First-principles data

[OFR2] B4MgMn2W (Pmmm): calculated band gap = 0.00 eV
[DFT-PBEsol] RbCuC2 (P42/mmc): calculated band gap = 1.81 eV
[HSE06+D3] C10H6Tl2F4N4 (C2/m): calculated band gap = 2.98 eV
[PBEsol+D3] In3Se2S (P3m1), at 6 GPa: calculated band gap = 0.63 eV
[DFT (r2SCAN)] LaRu2Si (Cmcm): calculated band gap = 0.00 eV
[DD-r2SCANH] BaHgI2O2Pb (Cm): calculated band gap = 4.01 eV
[DFT-PBEsol] AgAuS4 (P2/c), (001)-plane biaxial strain: +3%, cell clamped out of plane: calculated band gap = 0.25 eV
[HISS+SOC] tantalum disulphide (P4_2/mnm): calculated band gap = 0.00 eV
[HSEsol] CdPb4Te5 (I4/mmm): calculated band gap = 0.60 eV
[HSE06+D3(BJ)] C3Te2 (Cmce), P = 4 GPa: calculated band gap = 0.00 eV
[MS-PBEl] Hf2S2Se4Ta (P3m1), uniaxially strained by -0.8% along [0001]: calculated band gap = 0.00 eV
[RS-DDH] AgC2N2Rb (R-3m): calculated band gap = 7.06 eV